Calculated properties

Within r²SCAN, amorphous Al0.68Mg0.23B0.09O1.206N0.119 (remark: a learned potential made the glass) is found to have an ε_s of 8.044. amorphous Sn68Al18In14 oxide was studied in r2SCAN+rVV10 (remark: a learned potential made the glass), where its electronic dielectric constant ε_el equals 4.11 and its ε(0) equals 14.2.